DFT results

* free-standing (001) slab of tetragonal (P42/nmc) Hf0.5Zr0.5O2 with 2 cation layers, indexed with a = 3.6 Å, b = 3.6 Å, c = 5.2 Å, alternating Hf/Zr layers, coverage of 2 H2O per 26 Å² surface cell on each side: HSE06 on r²SCAN+rVV10 geometries (remark: the same calculation in r2SCAN+rVV10 missed its lab check; the film left that phase as it relaxed, and what it became depends on the search; the bare film was held to its symmetry) [E(slab + n H2O) − E(bare slab) − n E(H2O)]/n -1.005 eV
* a free-standing (100) film of 8 cation layers cut from tetragonal (P42/nmc) ZrO2, indexed on a 3.6 × 3.6 × 5.2 Å cell, with 3 × (O replaced by 2 F) on each face per 37 Å² cell: LDA on r²SCAN+rVV10 geometries (remark: not checked against measurements; it may have no barrier to the lower form; rough, as the bare film leaves this phase; only metastable) ΔE_rxn per O exchanged for 2 F (clean-slab reference, HF consumed, H2O formed, negative if favored) -1.784 eV
* a free-standing (011) film of 8 cation layers cut from polar orthorhombic (Pca21) HfO2, polar axis c, with 1 × (Cl⁻ added on the positive face and H⁺ added on the negative face) per 37 Å² cell: LDA on r²SCAN+rVV10 geometries (remark: not checked against measurements; rough, as the bare film leaves this phase) ΔE_rxn per pair of charges added to the faces (clean-slab reference, HCl consumed, exothermic if negative) -1.737 eV